## Cr [Im-3m], Se as a dilute alloying solute
DFT (r2SCAN) results
remark: it replaces Cr
impurity solution energy relative to its pure element: 1.57 eV
enthalpy of solution at saturation: 3.01 eV
solute misfit volume: 1.5 Å³ per solute atom
magnetic moment of the solute atom: 0.1 Bohr magnetons

## GaAs, arsenic–selenium defect pair (As_Ga–Se_As)
hybrid DFT (HSE06) results
E_bind (As_Ga[0] + Se_As[+] -> (As_Ga-Se_As)[+], > 0 is attractive): 0.63 eV

## chalcopyrite-type ZnGeP2, oxygen on the phosphorus site
r2SCAN with HSE06 band edges results
E(+/0) - E_VBM: 0.79 eV
E_CBM - E(+/0): 1.10 eV
E(0/−) - E_VBM: 0.93 eV
E_CBM - E(0/−): 0.96 eV

## MgO, aluminum–scandium defect pair (Al_Mg–Sc_Mg)
DFT (r2SCAN) results
E_bind (Al_Mg[+] + Sc_Mg[+] -> (Al_Mg-Sc_Mg)[2+], > 0 is attractive): -0.46 eV
E_bind (Al_Mg[+] + Sc_Mg[0] -> (Al_Mg-Sc_Mg)[+], > 0 is attractive): 0.08 eV

## Mg5Rh2(0001) surface [P63/mmc], half a plane of Mg termination above 3 Mg
DFT (r2SCAN) results
azimuthally averaged tensile surface stress: 1.8 N/m

## zircon-type ZrSiO4, diffusion of interstitial hydrogen, 1+ charge state
RPA+ on r2SCAN's orbitals results
remark: this method missed its lab check
migration barrier along [0 0 1]: 0.47 eV

## GaAl7O12 [R-3], interstitial Al, in the growth that favours it most
r2SCAN with HSE06 band edges results
midgap formation energy: 4.70 eV

## Ho2Si4CN6 [P21/c], Si vacancy, site 4e at 0.18 0.23 0.66, in the growth that favours it most
r2SCAN with HSE06 band edges results
remark: further charges may be stable
formation energy at the VBM for charge state +4: 0.97 eV
formation energy at the VBM for charge state +3: 1.66 eV
formation energy at the VBM for charge state +2: 2.21 eV
formation energy at the VBM for charge state +1: 4.93 eV
formation energy at the VBM for charge state -1: 10.05 eV
formation energy at the VBM for charge state -2: 11.84 eV

## Sc3Rh4Cu(0001) surface [R-3m], half a plane of Cu termination above Rh
DFT (r2SCAN) results
work function φ: 4.37 eV

## K3Na2SnP3 [Cmce], Sb on Sn's site, in the growth that favours it most
r2SCAN+rVV10 with HSE06 band edges results
midgap formation energy: 1.09 eV

## Sr4RhTaO8 [Cmmm], lithium on the strontium site, crystallographic position 4j, x/a = 0, y/b = 0.15, z/c = 0.5
hybrid DFT (HSE06) results
remark: further charges may be stable
E(0/−) - E_VBM: 0.61 eV
E_CBM - E(0/−): 2.88 eV

## Pd5SnP(1 0 0) surface [P4/mmm], half a plane of Pd2Sn termination above Pd3P
DFT (r2SCAN) results
surface energy: 1.29 J/m^2

## Zr3Ga2(1 1 0) surface [P4/mbm], half a plane of Zr termination above Zr
DFT (r2SCAN) results
azimuthally averaged tensile surface stress: 1.2 N/m

## Zn3BeS4(1 1 0) surface [I-42m], S termination above 2 Zn, from the bulk band edges
DFT (r2SCAN) results
ionization energy: 6.36 eV

## NiZnSb [F-43m], dilute Zr solute
DFT (r2SCAN) results
remark: it replaces Zn
enthalpy of solution at saturation: 0.41 eV
solute misfit volume: 9.5 Å³ per solute atom

## Sr2AgGe3 [Fmmm], neutral vacancy on the germanium sublattice, germanium-rich environment, lattice site 16n at (x, y, z) = (0.25, 0, 0.08)
DFT (r2SCAN) results
unrelaxed E_form: 2.04 eV
variation of the total magnetic moment: 0.0 Bohr magnetons

## CuIn0.5B0.5S2 [I-42d], randomly substituted solid solution
hybrid DFT (HSE06) results
calculated energy gap: 2.10 eV

## ZrO2 [P42/nmc], interstitial H, in the growth that favours it most
r2SCAN with HSE06 band edges results
midgap formation energy: 1.22 eV

## Sb2F7(0 1 1) surface [P21/m], half a plane of F termination above half a plane of F and F, from the bulk band edges
hybrid DFT (HSE06) results
ionization energy: 9.26 eV

## Ca2CuF8(1 1 0) surface [C2/m], F termination above Cu, from the bulk band edges
DFT (r2SCAN) results
remark: The electron affinity lies outside the usual range, so it may be wrong
ionization energy: 10.20 eV

## fergusonite LuNbO4 [C2/c], niobium on the lutetium site
hybrid DFT (HSE06) results
E(2+/+) - E_VBM: 3.08 eV
E_CBM - E(2+/+): 2.15 eV
E(+/0) - E_VBM: 4.15 eV
E_CBM - E(+/0): 1.08 eV
E(0/−) - E_VBM: 4.99 eV
E_CBM - E(0/−): 0.24 eV

## KLuS2(10-14) surface [R-3m], S termination above KLu
DFT (r2SCAN) results
surface energy: 0.45 J/m^2

## Tb3WO6(BO3) [P63], (10-10) surface plane, O termination above O and O, from the bulk band edges
DFT (r2SCAN) results
remark: 4f levels left out
EA: 4.18 eV

## Sb2S3(0 1 1) surface [P21/m], 2 Sb termination above S
r2SCAN+rVV10 results
surface energy: 0.28 J/m^2

## 4H-SiC [P63mc], Si on C's site
DFT (r2SCAN) results
E(+/0) - E_VBM: 0.05 eV

## monoclinic HfO2 [P21/c], sulfur–vacancy defect pair (S_O–V_Hf)
DFT (r2SCAN) results
remark: S_O–v_Hf can rearrange into a lower defect; v_Hf(-4) may not be converged
E_bind (S_O[0] + V_Hf[4−] -> (S_O-V_Hf)[4−], > 0 is attractive): 1.98 eV

## HfAs2O7 [P21/c], cobalt on the hafnium site
hybrid DFT (HSE06) results
remark: further charges may be stable
E(+/0) - E_VBM: 0.22 eV
E_CBM - E(+/0): 6.02 eV
E(0/−) - E_VBM: 1.62 eV
E_CBM - E(0/−): 4.63 eV
E(−/2−) - E_VBM: 3.09 eV
E_CBM - E(−/2−): 3.15 eV

## LuSn2(0 2 1) surface [Cmcm], Sn termination above Sn and Lu
DFT (r2SCAN) results
azimuthally averaged tensile surface stress: 1.2 N/m

## In(SeO3)(OH) [P-1], vacancy on the hydrogen sublattice, Wyckoff 2i, x = 0.16, y = 0.24, z = 0.39, growth conditions giving the defect its lowest formation energy
r2SCAN with HSE06 band edges results
midgap formation energy: 1.30 eV

## TiMo3N4 [Pm-3m], (110) surface, ending in half a plane of Mo2N2 over TiMoN2
DFT (r2SCAN) results
work function φ: 3.85 eV

## La2RuPd3Ge4(1 1 2) surface [P-4m2], PdGe termination above La2RuPdGe2
DFT (r2SCAN) results
surface energy: 1.12 J/m^2

## BaZn2Si2O7(1 1 0) surface [Cmcm], 2 O termination above Si
DFT (r2SCAN) results
outward relaxation of surface O atoms relative to the slab center: -0.17 Å